Simulation summary

## monoclinic HfO2 [P21/c], interstitial O, charge -1, spin 1/2, about C1 symmetry, nucleus: Hf with 8 O at 2.06 to 2.31 Å, 2.1 Å from the atom with the most spin
DD-PBE0 on HSE06 geometries results
remark: this charge is never the stable one; the isotropic part lacks core polarization
¹⁷⁷Hf Fermi contact hyperfine interaction: -25.9 MHz
b(¹⁷⁷Hf) in A∥ = a + 2b: -0.58 MHz